{"compound": "HgAl4Sb4Te", "space_group": "R3m", "method": "SCAN+rVV10", "remark": "doubtful: it includes the strain energy of another functional's geometry", "E_f [eV per atom]": -0.19}
{"compound": "Ni2Cu2InSn", "space_group": "P-6m2", "method": "RPA@r²SCAN", "E_f [eV per atom]": -0.11}
{"compound": "Li4CdN2", "space_group": "C2/m", "system": "(0001)-plane biaxial strain: +2.4%", "method": "LDA", "average volume per atom [Å^3/atom]": 11.0}
{"compound": "Ca3CoO", "space_group": "Pm-3m", "method": "LDA", "near-Fermi-level density of states (DOS, window half-width ≈ 0.2 eV) [states/eV per atom]": 1.270, "spin polarisation in the vicinity of the Fermi level [%]": -61.41, "highest spin magnetic moment among all atomic sites [μB]": 1.153}
{"compound": "Mg2AgF5", "space_group": "Cmcm", "method": "HSE06", "E_f [eV per atom]": -3.01}
{"compound": "SrNiZnSi", "space_group": "R3m", "method": "RPA@r²SCAN", "E_f [eV per atom]": -0.33}
{"compound": "Cu2InBi2", "space_group": "P21/m", "method": "PET-OMat-S (machine-learned potential)", "E_f [eV per atom]": 0.12}
{"compound": "Ba2MnTeO6", "space_group": "I4/mmm", "method": "HSE06", "remark": "not the ground state", "magnetic moment [μB per atom]": 0.50}